First-principles data

With HSE06, we obtain for LuPbO2Cl in P2_1/m, No. 11 a magnetic moment per atom of 0.00 μB per atom.
With r²SCAN, we obtain for RhY4Si in P4/mcc, No. 124 a magnetic moment per atom of 0.28 μB per atom.
Calculations on In3Ba3Ge20 in P4_2/mmc, No. 131 with r²SCAN yield a magnetic moment per atom of 0.00 μB per atom.
Calculations on Nb2LiSe4 in Pnnm, No. 58 with r2SCAN+rVV10 yield a magnetic moment per atom of 0.00 μB per atom.
Calculations on MnNiI2 in R3m, No. 160 with r²SCAN (remark: the magnetic order is undecided) yield a magnetic moment per atom of 0.00 μB per atom.
Calculations on hollandite-type Ir4KO8 in I4/m, No. 87 with GGA-PBE yield a magnetic moment per atom of 0.00 μB per atom.
With r²SCAN, we obtain for Li4As2Se3 in P2/c, No. 13 a magnetic moment per atom of 0.00 μB per atom.
Calculations on MgBaSe2 in R-3m, No. 166 with r2SCANh yield a magnetic moment per atom of 0.00 μB per atom.
With r²SCAN, we obtain for Ir2CeSi2 in P4/nmm, No. 129 a magnetic moment per atom of 0.00 μB per atom.
Calculations on VCrCoO7 in P1, No. 1 with r2SCAN+U yield a magnetic moment per atom of 0.00 μB per atom.
Calculations on trirutile Al2TeO6 with GGA-PBE yield a magnetic moment per atom of 0.00 μB per atom.
With GGA-PBE, we obtain for AlCeLiGe2 in P3m1, No. 156 a magnetic moment per atom of 0.00 μB per atom.
Calculations on CsSrBr3 in Cmcm with r2SCAN+rVV10 yield a magnetic moment per atom of 0.00 μB per atom.
With vdW-DF-cx, we obtain for YOI in P4/nmm a magnetic moment per atom of 0.00 μB per atom.
Calculations on Al3Ni7Ce2 in Cmmm, No. 65 with r²SCAN yield a magnetic moment per atom of 0.00 μB per atom.
With r²SCAN, we obtain for RhCaSi3 in Cmmm, No. 65 a magnetic moment per atom of 0.00 μB per atom.
With r²SCAN, we obtain for PtLiH2 in P4/mmm, No. 123 a magnetic moment per atom of 0.00 μB per atom.
Calculations on TcNbBaNaO6 in F-43m, No. 216 with r²SCAN yield a magnetic moment per atom of 0.00 μB per atom.
Calculations on SnHf2O6 in P2/c, No. 13 with r²SCAN yield a magnetic moment per atom of 0.00 μB per atom.
With HSEsol, we obtain for Ta2TlRbO6 in Fm-3m, No. 225 a magnetic moment per atom of 0.00 μB per atom.
With r2SCAN+rVV10, we obtain for RbHfO2F in Pmma a magnetic moment per atom of 0.00 μB per atom.
Calculations on Sc2TaPt5 in P4/mmm with GGA-PBE yield a magnetic moment per atom of 0.00 μB per atom.
Calculations on Cr2ZnLi2O8 in P-4, No. 81 with GGA-PBE yield a magnetic moment per atom of 0.00 μB per atom.
Calculations on MoMnCl6 in P1, No. 1 with r2SCAN+U+rVV10 (remark: the magnetic order is undecided) yield a magnetic moment per atom of 0.00 μB per atom.
Calculations on FeRbSe2 in I-42d, No. 122 with r2SCAN+rVV10 yield a magnetic moment per atom of 0.00 μB per atom.
With r²SCAN, we obtain for Cs2TiTe3O9 in P6_3/m, No. 176 a magnetic moment per atom of 0.00 μB per atom.
With r²SCAN, we obtain for TcZnF6 in R-3, No. 148 a magnetic moment per atom of 0.38 μB per atom.
Calculations on MgB2O7H6 in P4_2/n, No. 86 with r2SCAN+rVV10 yield a magnetic moment per atom of 0.00 μB per atom.
With r2SCAN+rVV10, we obtain for Mo2WS4 in C2/m, No. 12 a magnetic moment per atom of 0.00 μB per atom.
Calculations on PtBr4 in C2/c, No. 15 with r2SCAN+rVV10 yield a magnetic moment per atom of 0.00 μB per atom.
With r2SCAN+D4, we obtain for POF3 in P-3m1, No. 164 a magnetic moment per atom of 0.00 μB per atom.
With r²SCAN, we obtain for BaKTe4 in I422, No. 97 a magnetic moment per atom of 0.00 μB per atom.